Calculated properties

We ran LAK on LuYSi2O7 [C2, no. 5] (remark: doubtful: it includes the strain energy of another functional's geometry) and found that its heat of formation is -3.56 eV per atom.
When ordered ZnS0.5Se0.5 [P3m1, no. 156] (under 3 GPa pressure) is calculated with MACE-MPA-0+D3(BJ) (machine-learned potential), the V/N is 20.3 Å³/atom.
When Cu5In3O4 [Cm, no. 8] (biaxially strained by -2% in the (010) plane) is calculated with SevenNet-0 (machine-learned potential), the V/N is 15.9 Å³/atom.
We ran GGA-PBEsol on Co3RhFe4 [P4/mmm, no. 123] (biaxially strained by -2.4% in the (001) plane) and found that its net magnetic moment μ is 2.15 μB per atom.